Calculated properties

According to MS1, ordered TiS0.5Se1.5 (space group P-1, no. 2) (remark: doubtful: it includes the strain energy of another functional's geometry) has a formation enthalpy of -1.23 eV per atom. According to DFT (r2SCAN), Co4RhTi (space group F-43m, no. 216) (remark: doubtful) has a formation enthalpy of -0.25 eV per atom. According to rev-vdW-DF2, C2Zr3 (space group R-3m, no. 166) (remark: doubtful: it includes the strain energy of another functional's geometry) has a formation enthalpy of -0.83 eV per atom. According to DFT (r2SCAN), La3Mg2O2ScZr2 (space group Fmmm, no. 69) has a formation enthalpy of -1.17 eV per atom. According to mBEEF, Ti3O (space group R-3c) has a formation enthalpy of -1.46 eV per atom. At the DFT-PBEsol level, Br5ClCs2Sn (space group I4mm, no. 107) shows a formation enthalpy of -1.45 eV per atom. At the PET-MAD-S 1.6+D3(BJ) (machine-learned potential) level, F3IPdRb2 (space group Amm2, no. 38) shows a formation enthalpy of -2.15 eV per atom. At the DFT-PBEsol level, Cu2HgIn2Se4S (space group Cm) shows a formation enthalpy of -0.38 eV per atom.